HSE06 run on monoclinic VSbO2Cl in P21/m finished: calculated direct band gap = 2.42 eV, bandgap calculated with spin–orbit coupling (SOC) = 2.17 eV
HSE06 run on hexagonal zirconium tribromide in P63/mcm finished: calculated direct band gap = 1.03 eV
HSE06 run on orthorhombic BiGaO3 in Pnma finished: calculated direct band gap = 4.27 eV, bandgap calculated with spin–orbit coupling (SOC) = 3.28 eV, calculated SOC-corrected minimum direct gap = 3.58 eV
HSE06 run on monoclinic AgSeBr4 in C2/c finished: calculated direct band gap = 0.70 eV
HSE06 run on ZrTiMoO6 in Pc finished: calculated direct band gap = 1.34 eV
GW (G₀W₀@r2SCAN) run on MgC2S2O6F6 in R-3 finished: calculated direct band gap = 11.39 eV, quasiparticle residue at the top of the valence band = 0.82, spectral weight of the quasiparticle peak at the CBM = 0.88
HSE06 run on monoclinic Ga2V3O8 in C2/c finished: calculated direct band gap = 2.00 eV
HSE06 run on cubic Cs2CaVCl6 in Fm-3m finished: calculated direct band gap = 4.26 eV
r2SCAN+U run on monoclinic ZnTiV(PO4)3 in Cc finished: calculated direct band gap = 1.32 eV
HSE06 run on orthorhombic Ba2Ru3O9(OH) in P212121 finished: calculated direct band gap = 1.74 eV
r2SCAN run on orthorhombic Cu2MgO4 in Cmcm finished: calculated direct band gap = 0.57 eV
GW (G₀W₀@r2SCAN) run on trigonal CaMnTeO6 in P312 finished: calculated direct band gap = 4.49 eV, bandgap calculated with spin–orbit coupling (SOC) = 4.40 eV, quasiparticle residue at the top of the valence band = 0.72, spectral weight of the quasiparticle peak at the CBM = 0.72
HSE06 run on PbGd2F8 in C2/m finished: calculated direct band gap = 7.38 eV, bandgap calculated with spin–orbit coupling (SOC) = 6.56 eV
HSE06 run on NiZr4(PO4)6 in Pc finished: calculated direct band gap = 4.70 eV
r2SCAN run on SrAmO4 in Pbcm finished: calculated direct band gap = 0.25 eV, bandgap calculated with spin–orbit coupling (SOC) = 0.28 eV
GW (G₀W₀@r2SCAN) run on tetragonal NaNdO2 in I41/amd (remark: 4f levels left out) finished: calculated direct band gap = 5.63 eV, quasiparticle residue at the top of the valence band = 0.76, spectral weight of the quasiparticle peak at the CBM = 0.85
HSE06 run on monoclinic Zn2Ta2VO8 in C2/c finished: calculated direct band gap = 2.36 eV, bandgap calculated with spin–orbit coupling (SOC) = 2.30 eV
HSE06 run on monoclinic zinc selenite in C2/m finished: calculated direct band gap = 4.82 eV, bandgap calculated with spin–orbit coupling (SOC) = 4.48 eV
GW (G₀W₀@r2SCAN) run on antiperovskite Sr3GeO in Pnma finished: calculated direct band gap = 0.99 eV, quasiparticle residue at the top of the valence band = 0.74, spectral weight of the quasiparticle peak at the CBM = 0.75, bandgap calculated with spin–orbit coupling (SOC) = 0.96 eV, calculated SOC-corrected minimum direct gap = 0.96 eV
HSE06 run on triclinic C9H7FO2S in P-1 finished: calculated direct band gap = 5.20 eV, bandgap calculated with spin–orbit coupling (SOC) = 5.12 eV
HSE06 run on BaSm2CuO5 in Pnma (remark: 4f levels left out) finished: calculated direct band gap = 3.72 eV
r2SCAN+U run on monoclinic LaCeBr5 in P21/m finished: calculated direct band gap = 0.46 eV
HSE06 run on orthorhombic AgPdAuO4 in Imma finished: calculated direct band gap = 1.29 eV, bandgap calculated with spin–orbit coupling (SOC) = 1.15 eV, calculated SOC-corrected minimum direct gap = 1.33 eV
HSE06 run on BaAl2Te4 in I4/m finished: calculated direct band gap = 2.83 eV, bandgap calculated with spin–orbit coupling (SOC) = 2.16 eV, calculated SOC-corrected minimum direct gap = 2.74 eV
r2SCAN run on orthorhombic InB4O7 in Pmn21 finished: calculated direct band gap = 1.08 eV
HSE06 run on orthorhombic NaHg2F5 in Cmcm finished: calculated direct band gap = 3.49 eV, bandgap calculated with spin–orbit coupling (SOC) = 3.10 eV, calculated SOC-corrected minimum direct gap = 3.37 eV
r2SCAN+rVV10 run on RbLiThS3 in Cmcm finished: calculated direct band gap = 3.25 eV, bandgap calculated with spin–orbit coupling (SOC) = 3.24 eV
HSE06 run on K3AuO in Pm-3m finished: calculated direct band gap = 1.52 eV, bandgap calculated with spin–orbit coupling (SOC) = 1.38 eV, calculated SOC-corrected minimum direct gap = 1.45 eV
HSE06 run on monoclinic CsTl2PaBr8 in P2/m finished: calculated direct band gap = 2.19 eV, bandgap calculated with spin–orbit coupling (SOC) = 1.97 eV, calculated SOC-corrected minimum direct gap = 2.01 eV
HSE06 run on Ba2Cu4USe6 in P21/c finished: calculated direct band gap = 2.08 eV
HSE06 run on triclinic NbP2S6 in P1 finished: calculated direct band gap = 1.31 eV
HSE06 run on RbZn2(SeO3)2(OH) in P-1 finished: calculated direct band gap = 5.95 eV, bandgap calculated with spin–orbit coupling (SOC) = 5.81 eV